| compound | case | functional | Z*(Ti), mean [e] | Z*(Hf), mean [e] | Z*(Zr), mean [e] | Z*(O), mean [e] |
|---|---|---|---|---|---|---|
| P21/c Hf$_{0.5}$Zr$_{0.5}$O$_{2}$ with 12.5% of the cations replaced by Ti | clamped to the polar phase's (111) plane at +2% biaxial strain, in its own lowest orientation, one quasi-random Hf14Zr14Ti4O64 cell | r2SCAN+rVV10 | 5.19 | 5.27 | 5.32 | -2.64 |